First-principles data

Within LDA, a (10-10)-oriented surface of SrTe [No. 194] (15.9 Å thick) is found to have an ionization energy of 5.35 eV.

A (110)-oriented surface of ordered In0.5Al0.5Se [No. 2] (14.1 Å thick) was studied in HSE06, where its ionization energy equals 5.19 eV.

Within PBEsol+D3, a (10-10)-oriented surface of Zn6Se5Te [No. 157] (12.1 Å thick) is found to have an ionization energy of 5.65 eV.

Within r2SCAN, a 2D sheet of SbS2 is found to have an ionization energy of 5.04 eV.